DFT results

CsInP (C2/m, #12), bands: hse06, direction: fastest, kelvin: 300, field: 100, length: 50 by ensemble Monte Carlo (on r2SCAN's valleys corrected by HSE06) -> Monte Carlo electron mobility along the field 200 cm²/Vs